First-principles data

Crystal & Functional & Result \\
\hline
Pt3Sn/Ru(0001) at 170 °C and 200 Pa & RPBE & minimum site-exchange energy with the second layer 1.20 eV; OH + H reaction barrier 0.41 eV \\
Os(0001) with a lattice strain of +2% (25 °C, 10000 Pa) & our DFT code (PBE) & minimum site-exchange energy with the second layer 0.00 eV; OH + H reaction barrier 0.86 eV \\
Pd/Os/Ru(0001) surface strained by −0.2% and held at 190 °C & VASP (RPBE) & minimum site-exchange energy with the second layer 1.18 eV; E_ad of CO -1.11 eV; stretching frequency ν(M–CO) at the on-top site 428 cm-1; C–O stretching mode of atop-bound CO 2063 cm-1 \\
Pt3Rh/Rh(111), 250 °C, 3000 Pa & RPBE & minimum site-exchange energy with the second layer 0.47 eV; OH + H reaction barrier 0.26 eV \\